Calculated properties

- H⁺ release on reaction of aqueous [Ge(C6H4O2)(OH)3]⁻ with H2O to form [Ge(C6H4O2)(OH)4]²⁻, ligand, in any protonation state: catecholate: ωB97M-V/SMD//B3LYP-D4 with 12 explicit outer waters (remark: this method missed its lab check; the method's mean absolute error on like measurements is 1.6 log units) acid dissociation constant (pKa) at 25 °C 7.0, ΔrG⦵(25 °C) 40.0 kJ mol⁻¹
- deprotonation of aqueous C3H3O4⁻ to give C3H2O4²⁻ and H⁺, ligand, in any protonation state: malonate: ωB97M-V/SMD//B3LYP-D4 with 12 explicit outer waters (remark: the method's mean absolute error on like measurements is 1.1 log units; a structure keeps a stray imaginary mode) acid dissociation constant (pKa) at 25 °C 5.1, ΔrG⦵(25 °C) 29.1 kJ mol⁻¹
- [Zn(C2H3O2)(H2O)5]⁺ = [Zn(C2H3O2)(OH)(H2O)3] + H2O + H⁺ (aqueous), ligand, in any protonation state: acetate: LC-ωPBE-D3(BJ)/SMD//B3LYP-D4 with no outer waters and a literature proton hydration energy (remark: the same calculation in ωB97M-V/SMD missed its lab check; the method's mean absolute error on like measurements is 4.1 log units) acid dissociation constant (pKa) at 25 °C 9.8
- H⁺ release in aqueous medium ([SbCl(OH)2] + H2O ⇄ [SbCl(OH)3]⁻ + H⁺): r2SCAN-D4/SMD//B3LYP-D4 with no outer waters and a literature proton hydration energy (remark: the same calculation in ωB97M-V/SMD missed its lab check; the method's mean absolute error on like measurements is 4.0 log units) acid dissociation constant (pKa) at 25 °C 5.2
- the aqueous equilibrium [Ti(C2O4)(OH)2(H2O)2] ⇌ [Ti(C2O4)(OH)3(H2O)]⁻ + H⁺, ligand, in any protonation state: oxalate: ωB97M-V/SMD//B3LYP-D4 with 12 explicit outer waters plus a DLPNO-CCSD(T) correction found without them (remark: the same calculation in ωB97M-V/SMD missed its lab check; the method's mean absolute error on like measurements is 1.9 log units) acid dissociation constant (pKa) at 25 °C 4.6
- the aqueous equilibrium [La(HO2)(H2O)7]²⁺ ⇌ [La(HO2)(OH)(H2O)6]⁺ + H⁺, ligand, in any protonation state: peroxide: PBE0-D3(BJ)/SMD//B3LYP-D4 with no outer waters and a literature proton hydration energy (remark: the same calculation in ωB97M-V/SMD missed its lab check; the method's mean absolute error on like measurements is 4.1 log units) acid dissociation constant (pKa) at 25 °C 14.2
- reaction [AlCl2(H2O)4]⁺(aq) ⇌ [AlCl2(OH)(H2O)3](aq) + H⁺(aq): PBE0-D3(BJ)/SMD//B3LYP-D4 with no outer waters and a literature proton hydration energy (remark: the same calculation in ωB97M-V/SMD missed its lab check; the method's mean absolute error on like measurements is 4.1 log units; a structure keeps a stray imaginary mode) acid dissociation constant (pKa) at 25 °C 3.7
- H⁺ release on reaction of aqueous [Ge(HPO4)(OH)3]⁻ with H2O to form [Ge(HPO4)(OH)4]²⁻, ligand, in any protonation state: phosphate: ωB97M-V/C-PCM//B3LYP-D4 with no outer waters and a literature proton hydration energy (remark: the same calculation in ωB97M-V/SMD missed its lab check) acid dissociation constant (pKa) at 25 °C 8.1
- loss of H⁺ and H2O from the neutral complex [Cu(NO3)(H2O)3] to form [Cu(NO3)(OH)(H2O)]⁻ in water, ligand, in any protonation state: nitrate: r2SCAN-D4/SMD//B3LYP-D4 with 12 explicit outer waters (remark: the same calculation in ωB97M-V/SMD missed its lab check; the method's mean absolute error on like measurements is 2.6 log units) acid dissociation constant (pKa) at 25 °C 7.2
- dissociation equilibrium [Ce(OH)(H2O)8]²⁺ ⇄ H⁺ + [Ce(OH)2(H2O)5]⁺ + 2 H2O in aqueous medium: r2SCAN-D4/SMD//B3LYP-D4 with 12 explicit outer waters (remark: the same calculation in ωB97M-V/SMD missed its lab check; the method's mean absolute error on like measurements is 2.6 log units; Ce's f orbital was held fixed, which can move it by several kJ/mol) acid dissociation constant (pKa) at 25 °C 5.6
- aqueous-phase reaction H2S = HS⁻ + H⁺, ligand, in any protonation state: sulfide: LC-ωPBE-D3(BJ)/SMD//B3LYP-D4 with no outer waters and a literature proton hydration energy (remark: the same calculation in ωB97M-V/SMD missed its lab check; the method's mean absolute error on like measurements is 3.8 log units) acid dissociation constant (pKa) at 25 °C 16.5
- ionization equilibrium [SiO(OH)3]⁻ ⇌ H⁺ + [SiO2(OH)2]²⁻ in water: ωB97M-V/SMD//B3LYP-D4 with 12 explicit outer waters plus a DLPNO-CCSD(T) correction found without them (remark: the same calculation in ωB97M-V/SMD missed its lab check; the method's mean absolute error on like measurements is 1.9 log units) acid dissociation constant (pKa) at 25 °C 13.3
- aqueous equilibrium [Cu(C2H5O7P2)(H2O)4]⁻ ⇌ [Cu(C2H5O7P2)(OH)(H2O)2]²⁻ + H2O + H⁺, ligand, in any protonation state: 1-hydroxyethane-1,1-diphosphonate: r2SCAN-D4/SMD//B3LYP-D4 with 12 explicit outer waters (remark: the same calculation in ωB97M-V/SMD missed its lab check; the method's mean absolute error on like measurements is 2.6 log units) acid dissociation constant (pKa) at 25 °C 5.2
- aqueous-phase reaction C5H11NO2S = C5H10NO2S⁻ + H⁺, ligand, in any protonation state: L-methioninate: LC-ωPBE-D3(BJ)/SMD//B3LYP-D4 with no outer waters and a literature proton hydration energy (remark: the same calculation in ωB97M-V/SMD missed its lab check; the method's mean absolute error on like measurements is 3.8 log units) acid dissociation constant (pKa) at 25 °C 12.6
- [LaF(H2O)8]²⁺ = [LaF(OH)(H2O)6]⁺ + H2O + H⁺ (aqueous): PBE0-D3(BJ)/SMD//B3LYP-D4 with no outer waters and a literature proton hydration energy (remark: the same calculation in ωB97M-V/SMD missed its lab check; the method's mean absolute error on like measurements is 4.1 log units) acid dissociation constant (pKa) at 25 °C 14.1
- aqueous equilibrium HP2O7³⁻ ⇌ P2O7⁴⁻ + H⁺, ligand, in any protonation state: pyrophosphate: ωB97M-V/SMD//B3LYP-D4 with no outer waters and a literature proton hydration energy (remark: this method missed its lab check; the method's mean absolute error on like measurements is 3.0 log units) acid dissociation constant (pKa) at 25 °C 13.8, ΔrG⦵(25 °C) 78.6 kJ mol⁻¹
- [RuO2(H2O)4]²⁺ = [RuO2(OH)(H2O)2]⁺ + H2O + H⁺ (aqueous): PBE0-D3(BJ)/SMD//B3LYP-D4 with 12 explicit outer waters (remark: the same calculation in ωB97M-V/SMD missed its lab check; the method's mean absolute error on like measurements is 2.2 log units; a closed shell was kept, though an open one is lower) acid dissociation constant (pKa) at 25 °C -6.5
- the aqueous equilibrium [Ru(OH)4(H2O)2] ⇌ [Ru(OH)5(H2O)]⁻ + H⁺: r2SCAN-D4/SMD//B3LYP-D4 with no outer waters and a literature proton hydration energy (remark: the same calculation in ωB97M-V/SMD missed its lab check; the method's mean absolute error on like measurements is 4.0 log units) acid dissociation constant (pKa) at 25 °C 7.9
- ionization equilibrium [TaF5(OH)]⁻ ⇌ H⁺ + [TaOF5]²⁻ in water: r2SCAN-D4/SMD//B3LYP-D4 with 12 explicit outer waters (remark: the same calculation in ωB97M-V/SMD missed its lab check; the method's mean absolute error on like measurements is 2.6 log units) acid dissociation constant (pKa) at 25 °C 4.7
- the aqueous equilibrium [Ru(OH)3(H2O)3] ⇌ [Ru(OH)4(H2O)2]⁻ + H⁺: ωB97M-V/C-PCM//B3LYP-D4 with no outer waters and a literature proton hydration energy (remark: the same calculation in ωB97M-V/SMD missed its lab check) acid dissociation constant (pKa) at 25 °C 12.8
- the aqueous equilibrium [Mn(C2H3N3)(H2O)5]²⁺ ⇌ [Mn(C2H2N3)(H2O)5]⁺ + H⁺, ligand, in any protonation state: 1,2,4-triazole: r2SCAN-D4/SMD//B3LYP-D4 with 12 explicit outer waters (remark: the same calculation in ωB97M-V/SMD missed its lab check; the method's mean absolute error on like measurements is 2.6 log units) acid dissociation constant (pKa) at 25 °C 7.0
- dissociation of aqueous [Zn(C2H3N3)(H2O)5]²⁺ into [Zn(C2H2N3)(H2O)5]⁺ and H⁺, ligand, in any protonation state: 1,2,4-triazole: ωB97M-V/C-PCM//B3LYP-D4 with no outer waters and a literature proton hydration energy (remark: the same calculation in ωB97M-V/SMD missed its lab check) acid dissociation constant (pKa) at 25 °C 5.1
- dissociation equilibrium [ZrCl(OH)(H2O)6]²⁺ ⇄ H⁺ + [ZrCl(OH)2(H2O)3]⁺ + 2 H2O in aqueous medium: ωB97M-V/SMD//B3LYP-D4 with 12 explicit outer waters plus a DLPNO-CCSD(T) correction found without them (remark: the same calculation in ωB97M-V/SMD missed its lab check; the method's mean absolute error on like measurements is 1.9 log units) acid dissociation constant (pKa) at 25 °C 0.4
- the aqueous equilibrium [Ga(C2H3O2)(H2O)5]²⁺ ⇌ [Ga(C2H3O2)(OH)(H2O)4]⁺ + H⁺, ligand, in any protonation state: acetate: PBE0-D3(BJ)/SMD//B3LYP-D4 with no outer waters and a literature proton hydration energy (remark: the same calculation in ωB97M-V/SMD missed its lab check; the method's mean absolute error on like measurements is 4.1 log units) acid dissociation constant (pKa) at 25 °C 0.8
- the aqueous equilibrium [Co(C3H4N2)(H2O)5]²⁺ ⇌ [Co(C3H4N2)(OH)(H2O)4]⁺ + H⁺, ligand, in any protonation state: imidazole: r2SCAN-D4/SMD//B3LYP-D4 with 12 explicit outer waters (remark: the same calculation in ωB97M-V/SMD missed its lab check; the method's mean absolute error on like measurements is 2.6 log units) acid dissociation constant (pKa) at 25 °C 7.0
- deprotonation of [Hf(HPO4)(OH)2(H2O)3] to [Hf(HPO4)(OH)3(H2O)2]⁻ and H⁺ in aqueous solution, ligand, in any protonation state: phosphate: DLPNO-CCSD(T)/CBS//B3LYP-D4 plus ωB97M-V/SMD solvation with no outer waters and a literature proton hydration energy (remark: the same calculation in ωB97M-V/SMD missed its lab check; the method's mean absolute error on like measurements is 4.4 log units) acid dissociation constant (pKa) at 25 °C 4.1
- dissociation of aqueous [Pd(C3H4N2)(H2O)3]²⁺ into [Pd(C3H4N2)(OH)(H2O)2]⁺ and H⁺, ligand, in any protonation state: imidazole: LC-ωPBE-D3(BJ)/SMD//B3LYP-D4 with no outer waters and a literature proton hydration energy (remark: the same calculation in ωB97M-V/SMD missed its lab check; the method's mean absolute error on like measurements is 4.1 log units) acid dissociation constant (pKa) at 25 °C 2.0
- acid dissociation equilibrium [Fe(C3H4N2)(H2O)5]³⁺ ⇌ [Fe(C3H4N2)(OH)(H2O)4]²⁺ + H⁺ in water, ligand, in any protonation state: pyrazole: PBE0-D3(BJ)/SMD//B3LYP-D4 with no outer waters and a literature proton hydration energy (remark: the same calculation in ωB97M-V/SMD missed its lab check; the method's mean absolute error on like measurements is 4.1 log units) acid dissociation constant (pKa) at 25 °C -5.2
- H⁺ release in aqueous medium ([OsO4] + H2O ⇄ [OsO4(OH)]⁻ + H⁺): PBE0-D3(BJ)/SMD//B3LYP-D4 with no outer waters and a literature proton hydration energy (remark: the same calculation in ωB97M-V/SMD missed its lab check; the method's mean absolute error on like measurements is 4.1 log units) acid dissociation constant (pKa) at 25 °C 18.9
- [Ga(C6H6O7)(H2O)4]⁺ = [Ga(C6H5O7)(H2O)3] + H2O + H⁺ (aqueous), ligand, in any protonation state: citrate: PBE0-D3(BJ)/SMD//B3LYP-D4 with no outer waters and a literature proton hydration energy (remark: the same calculation in ωB97M-V/SMD missed its lab check; the method's mean absolute error on like measurements is 4.1 log units) acid dissociation constant (pKa) at 25 °C -0.1
- dissociation of aqueous [Cu(C3H4N2)(H2O)4]²⁺ into [Cu(C3H4N2)(OH)(H2O)3]⁺ and H⁺, ligand, in any protonation state: imidazole: ωB97M-V/SMD//B3LYP-D4 with 12 explicit outer waters (remark: this method missed its lab check; the method's mean absolute error on like measurements is 1.6 log units) acid dissociation constant (pKa) at 25 °C 6.2, ΔrG⦵(25 °C) 35.1 kJ mol⁻¹
- dissociation of aqueous [TiO(H3PO4)(H2O)4]²⁺ into [TiO(H2PO4)(H2O)4]⁺ and H⁺, ligand, in any protonation state: phosphate: DLPNO-CCSD(T)/CBS//B3LYP-D4 plus ωB97M-V/SMD solvation with no outer waters and a literature proton hydration energy (remark: the same calculation in ωB97M-V/SMD missed its lab check; the method's mean absolute error on like measurements is 4.4 log units) acid dissociation constant (pKa) at 25 °C -5.6